DFT results

Compound, System, Theory, Remark, Result
fluorinated m-HfO₂(1̄11) slab with 18.3 F atoms per nm² of surface, "I atom (bonded to Hf of the surface) of reacted HfI4 (split into HfI3 (on F) and I (on Hf)), coverage = 0.76/nm2", r2SCAN ΔSCF on r2SCAN+rVV10 geometries, "its lab check passed, but had no case like this; the surface is metastable, as it has a lower form; other products may be lower", "I 3d5/2 core-level binding energy (CLBE, from the surface's pre-adsorption vacuum level, aligned to one measured peak) 625.16 eV"
2×1-reconstructed Si(100) slab with both atoms of every dimer singly Cl-terminated, "I atom (bonded to Si of the surface) of reacted SiH2I2 (split into ClH2ISi (with Cl from the slab, with no bond to the surface) and I (on Si)), coverage = 0.85/nm2", HSE06 ΔSCF on r2SCAN+rVV10 geometries, "its lab check passed, but had no case like this; other products may be lower", "I 3d5/2 core-level binding energy (CLBE, from the surface's pre-adsorption vacuum level, aligned to one measured peak) 625.02 eV"
gaseous aluminium triiodide (AlI3), "I atom (bonded to Al; one of 3 alike), molecule in isolation", RPBE ΔSCF on r2SCAN+rVV10 geometries, "its lab check passed, but lacked some of these elements", "I 3d5/2 CEBE (vs. vacuum, calibrated to one measured line) 626.48 eV; I 3d5/2 BE shift (reference: I attached to H in HI vapor) -1.08 eV"
0.25 ML O(hcp)/Ru(0001)-(2×2), "I atom (bonded to C, and to Ru of the surface) of intact adsorbed EtI, coverage = 0.99/nm2", PBEsol ΔSCF on r2SCAN+rVV10 geometries, "its lab check passed, but had no case like this", iodine 3d5/2 electron binding energy below the Fermi level after calibration against a single experimental peak 620.24 eV
"bare cubic TaN(100), distorted", "I atom (bonded to Ta of the surface) of reacted SiH2I2 (split into H2ISi (on Ta) and I (on Ta)), coverage 0.65 per nm²", r2SCAN ΔSCF on r2SCAN+rVV10 geometries, "its lab check passed, but had no case like this; the thin slab distorts; the surface is metastable, as it has a lower form; the slab is probably too thin, so it may be 0.4 eV off; other products may be lower", iodine 3d5/2 electron binding energy below the Fermi level after calibration against a single experimental peak 619.52 eV
gaseous tin tetraiodide (SnI4), "I atom (bonded to Sn; one of 4 alike), molecule in isolation", r2SCAN ΔSCF on r2SCAN+rVV10 geometries, -, "I 3d5/2 CEBE (vs. vacuum, calibrated to one measured line) 626.36 eV; I 3d5/2 BE shift (reference: I attached to H in HI vapor) -1.20 eV; I 3d5/2 initial-state shift vs. H-bound I in HI(g) 0.20 eV; final-state component ΔE_final of the I 3d5/2 shift from I bonded to H in HI gas -1.40 eV"
bare (110) face of RuAl, "I atom (in I3Ti; bonded to Ti, and to Al and 2 Ru of the surface) of reacted TiI4 (split into I3Ti (on Al and Ru) and I (on Al and Ru)), coverage = 1.00/nm2", PBEsol ΔSCF on r2SCAN+rVV10 geometries, "its lab check passed, but had no case like this; other products may be lower", iodine 3d5/2 electron binding energy below the Fermi level after calibration against a single experimental peak 619.92 eV
am-SiO₂ with a surface OH concentration of 4.1 per nm², "I atom (bonded to Ti; accepting an H bond from O; one of 2 alike) of intact adsorbed TiI4, coverage = 0.69/nm2", r2SCAN ΔSCF on r2SCAN+rVV10 geometries, "its lab check passed, but had no case like this; one small patch, and a learned potential made the glass; the surface is metastable, as it has a lower form", "I 3d5/2 core-level binding energy (CLBE, from the surface's pre-adsorption vacuum level, aligned to one measured peak) 624.74 eV"
bare (110) face of NiAl, "I atom (bonded to Si, and to Ni of the surface) of intact adsorbed SiI4, coverage = 1.08/nm2", RPBE ΔSCF on r2SCAN+rVV10 geometries, "its lab check passed, but had no case like this; at best metastable, as a reacted form is lower", iodine 3d5/2 electron binding energy below the Fermi level after calibration against a single experimental peak 620.18 eV
"Al₂O₃(0001) (α phase, clean surface)", "I atom (bonded to Al of the surface) of reacted SiI4 (split into I3Si (on Al and O) and I (on Al)), coverage = 0.73/nm2", HSE06 ΔSCF on r2SCAN+rVV10 geometries, "its lab check passed, but had no case like this; other products may be lower", "I 3d5/2 core-level binding energy (CLBE, from the surface's pre-adsorption vacuum level, aligned to one measured peak) 624.82 eV"